DFT results

chromium molybdenum iron arsenide CrMoFe₂As₄ [Pm] | HISS | density of states within about 0.2 eV of the Fermi energy: 0.227 states/eV per atom | spin polarisation of the electronic states near the Fermi level: 40.97 % | maximum local spin moment: 3.270 Bohr magnetons
MnSb2O6 [P42/mnm] | r²SCAN (remark: not the ground state) | ρ_calc: 6.227 g cm⁻³ | mean distance to the closest neighbouring atom: 2.012 Å | lattice parameter a: 4.719 Å | c-axis lattice parameter: 9.446 Å | average nearest-neighbor distance at the 6-coordinate Mn site: 2.117 Å